DFT results

crystal	space group	system	method	result
Sr₂Te₅Cl₂	Cmcm	wavelength: 633, thickness: 10	DFT-r2SCAN	least plasma energy over polarisations 0.01 eV; ratio of the second-greatest to the greatest of the three principal plasma energies 0.99; width of the clear window above the lowest plasmon 0.00 eV; reflectance at 633 nm 69 %; plasmonic quality −ε1/ε2 at 633 nm 7.45; lightness L* 86
Ca₂NiCuH₆	Fm-3m	-	DFT-r2SCAN	least plasma energy over polarisations 4.40 eV; ratio of the second-greatest to the greatest of the three principal plasma energies 1; share of sunlight that a flat surface absorbs 53 %; transmittance of daylight through a film 200 nm thick 0.00 %; plasmonic quality −ε1/ε2 at 555 nm 0.00; reflectance at 555 nm 39 %
Ga₇N₆	R3m	-	DFT-r2SCAN	least plasma energy over polarisations 0.00 eV; ratio of the second-greatest to the greatest of the three principal plasma energies 1; share of sunlight that a flat surface absorbs 67 %; transmittance of daylight through a film 200 nm thick 6 %; plasmonic quality −ε1/ε2 at 555 nm 0.00; reflectance at 555 nm 19 %
Pd2Si	P-62m	wavelength: 633, thickness: 10	DFT-r2SCAN	least plasma energy over polarisations 4.22 eV; ratio of the second-greatest to the greatest of the three principal plasma energies 0.84; reflectance at 633 nm 51 %; plasmonic quality −ε1/ε2 at 633 nm 0.00; lightness L* 77; redness a* 0.00
Bi2InO6	P42/mnm	-	r2SCAN+rVV10	least plasma energy over polarisations 2.18 eV; ratio of the second-greatest to the greatest of the three principal plasma energies 1; share of sunlight that a flat surface absorbs 77 %; transmittance of daylight through a film 200 nm thick 39 %; plasmonic quality −ε1/ε2 at 555 nm 0.00; reflectance at 555 nm 15 %
perovskite CaIrO₃	-	-	DFT-r2SCAN	least plasma energy over polarisations 1.68 eV; ratio of the second-greatest to the greatest of the three principal plasma energies 0.91; share of sunlight that a flat surface absorbs 68 %; transmittance of daylight through a film 10 nm thick 56 %; plasmonic quality −ε1/ε2 at 633 nm 0.00; reflectance at 633 nm 24 %
KBa₂HfTe₅	Cmcm	-	r2SCAN+rVV10	least plasma energy over polarisations 0.17 eV; ratio of the second-greatest to the greatest of the three principal plasma energies 0.04; share of sunlight that a flat surface absorbs 65 %; transmittance of daylight through a film 200 nm thick 8 %; plasmonic quality −ε1/ε2 at 555 nm 0.00; reflectance at 555 nm 30 %
RhPdBe2	Fm-3m	wavelength: 633, thickness: 10	DFT-PBEsol	least plasma energy over polarisations 6.75 eV; ratio of the second-greatest to the greatest of the three principal plasma energies 1; reflectance at 633 nm 56 %; plasmonic quality −ε1/ε2 at 633 nm 0.15; lightness L* 78; redness a* 1